Computed values

Compound & Space group & System & Theory & Result \\
\hline
orthorhombic Ni₃(AsO₄)₂ & - & - & r2SCAN+U with independent particles and r2SCAN+U's gap & Vd 22.3; difference in optical absorption threshold between polarizations 0.05 eV; ε∞ (IPA) 4.08; optical absorption coefficient α at 589 nm 0.00 per μm; theoretical maximum solar cell efficiency for a film 50 nm thick 0.1 % \\
chalcopyrite MgSiAs₂ & - & temperature: 600, carriers: electrons, doping: 19 & r2SCAN & AMSET-calculated n-type mobility at 600 K along the axis with the second-highest mobility 112 cm2/V·s; POP share of the total electron scattering rate at 600 K (pure crystal) 94 %; intrinsic electron–polar-phonon scattering rate at 600 K 40.0 per ps; electron drift mobility μ computed using AMSET at a carrier density of 10¹⁹ cm⁻³ and 600 K 74 cm2/V·s; electrical conductivity σ calculated with AMSET for 10¹⁹ cm⁻³ electron doping at 600 K 118 S/cm; maximum n-type power factor along the best axis at 600 K (AMSET) 18.4 μW/(cm K²) \\
Ga2AlTe3 & C2/m & - & AMSET without the carriers' screening of phonons (r2SCAN's bands fitted to HSE06's, with spin-orbit coupling) & AMSET-calculated hole mobility μh at 600 K 18 cm2/V·s; p-type PF_max (AMSET, 600 K) 11.9 μW/(cm K²); thermoelectric power from AMSET for 10¹⁹ holes/cm³ at 600 K 431 μV K⁻¹; figure of merit zT at 600 K and optimal hole doping, using an assumed value of κl 0.54; hole mobility μh at 600 K along the second-highest-mobility axis (AMSET) 14 cm2/V·s; inverse hole lifetime due to polar phonons in the impurity-free crystal at 600 K 101.8 per ps \\
arsenopyrite-type RhP₂ & P2₁/c, #14 & - & TASK & theoretical energy difference ΔEg between the smallest direct and fundamental band gaps in TASK 0.46 eV \\